Calculated properties

With DFT-HSE06, we obtain for a neutral vacant Sb site (Va<sub>Sb</sub>) (site 1 of 2) in ordered InP<sub>0.5</sub>Sb<sub>0.5</sub> (space group P1) (36-atom supercell) a computed largest gap near E<sub>F</sub> of 0.603 eV.
Calculations on substitutional Bi on the Si site (Bi<sub>Si</sub>) (site 2 of 3) in ordered Ge<sub>0.625</sub>Si<sub>0.375</sub> (space group Pm) (1 of 24 replaced) with DFT-HSE06 yield a computed largest gap near E<sub>F</sub> of 0.539 eV and a computed electronic gap between occupied and empty levels of 0.000 eV.
Calculations on Bi3SbSeTe5 (space group Cm) with optPBE-vdW yield a computed largest gap near E<sub>F</sub> of 0.419 eV and a computed electronic gap between occupied and empty levels of 0.419 eV.
In experiments on AsPRu (phase not stated), the optical gap is 0.8 eV (298 K, approximate, sintered powder, diffuse reflectance). With DFT-HSE06, we obtain for AsPRu (space group P2/m) a computed largest gap near E<sub>F</sub> of 0.698 eV and a computed electronic gap between occupied and empty levels of 0.698 eV.
Calculations on a neutral Cu vacancy in BaCuBi (space group P63/mmc) (24-atom cell) with DFT-HSE06 yield a computed largest gap near E<sub>F</sub> of 0.214 eV and a computed electronic gap between occupied and empty levels of 0.000 eV.
Calculations on a neutral Ga-on-In antisite (Ga<sub>In</sub>) (site 4 of 5) in ordered In<sub>0.625</sub>Ga<sub>0.375</sub>Sb (space group P1) (32-atom supercell) with M08-SO yield a computed largest gap near E<sub>F</sub> of 1.434 eV and a computed electronic gap between occupied and empty levels of 1.434 eV.
Calculations on a neutral S vacancy (site 3 of 5) in MgZn5S5Se (space group P3m1) (36-atom cell) with BEEF-vdW yield a computed largest gap near E<sub>F</sub> of 1.687 eV and a computed electronic gap between occupied and empty levels of 1.687 eV.
With PBE0-1/3, we obtain for HfS<sub>8</sub>Sn<sub>3</sub> (space group Pm) a computed largest gap near E<sub>F</sub> of 2.322 eV and a computed electronic gap between occupied and empty levels of 2.322 eV.